Simulation summary

Compound; Space group; System; Theory; Remark; Result
MoC; P63/mmc; (10-10) surface, 7.5 Å film; PET-OMat-S (machine-learned potential); -; surface energy 2.15 J/m²
orthorhombic Pt1 Si2 Ti1(100) surface; Pmn21; 8.1 Å slab; GGA-PBE; -; density of states within about 0.2 eV of the Fermi level 0.484 states/eV per atom
Ba2SnTiO6; Fm-3m; In substituting for Sn, 1 in 4; r²SCAN; -; "lattice constant a 8.164 Å; mean distance from the doped site to its 6 nearest neighbours 2.157 Å; change in volume per atom 1.174 %"
trigonal Mo1 Se1 Te1; P-3m1; freestanding sheet, 2 ML; PBE+D3(BJ); -; ionization potential 5.38 eV
Si2CGe; Pmn21; (100) surface, 8.6 Å film; WC; -; electron affinity 4.36 eV
hexagonal C8 Rb1(10-10) surface; P6/mmm; 17.2 Å slab; PET-MAD-S 1.6 (machine-learned potential); -; surface energy 2.60 J/m²
trigonal Ag2 Ba1 S2(11-20) surface; P-3m1; 6.5 Å slab; PBE0@PBE; -; ionization potential 5.02 eV
TiNbC; P3m1; -; SevenNet-l3i5 (machine-learned potential); doubtful: the cell is unstable against strain in DFT; elastic constant C44 50.62 GPa
monoclinic Se8 Ti5 Tl1; C2/m; neutral titanium monovacancy (V_Ti) (site 2 of 3), vs. pure elements, 28 atoms/cell; MACE-MPA-0 (machine-learned potential); -; defect formation energy 2.18 eV
rhombohedral C1 Ge2 Si1; R3m; -; DFT-LDA; -; "density of states within about 0.2 eV of the Fermi level 0.143 states/eV per atom; mean Fermi velocity 4.462 10⁵ m/s"
tetragonal Al2 Ga1 In1 N4; I-4; -; GGA-PBE; -; "lattice constant a 4.606 Å; lattice constant c 9.126 Å; density 5.051 g/cm³; mean distance to the nearest neighbour 1.949 Å; shortest distance between two atoms 1.904 Å"
Al1 As1; -; slab model of the (110) surface, ~14 Å thick; HSE06@PBE; -; calculated band gap 1.47 eV